Calculations on TmYBC2 [I4mm] with r²SCAN yield a formation energy of -0.62 eV per atom.
With r²SCAN+rVV10, we obtain for the (111) surface of intermetallic NbSn2 [Fddd] a surface energy of 1.40 J/m².